At the ωB97M-V/SMD//B3LYP-D4 with no outer waters level, aqueous [Co(CH2N5)(H2O)5]²⁺ (octahedral, quintet, ligand bound by 1 ring N; ligand, in any protonation state: 5-aminotetrazolate) (remark: a ligand is largely a radical, so the oxidation state is only formal) shows an intrinsic atomic orbital (IAO) charge of the Co atom of 1.43 e, an intrinsic atomic orbital charge on the 5-aminotetrazolate ligand of 0.07 e, an average net charge per water ligand from IAO population analysis of 0.10 e, a highest IAO charge on any H atom of 0.440 e and an atomic spin population of cobalt of 2.80.

According to ωB97M-V/SMD//B3LYP-D4 with no outer waters, [Co(HO2)(H2O)5]+ (solvent: water) (octahedral, quartet, ligand bound by 1 O, protonated at O; ligand, in any protonation state: peroxide) has an intrinsic atomic orbital (IAO) charge of the Co atom of 1.40 e, a HO2 ligand charge (IAO) of -0.75 e, an average net charge per water ligand from IAO population analysis of 0.07 e, a highest IAO charge on any H atom of 0.433 e and an atomic spin population of cobalt of 2.76.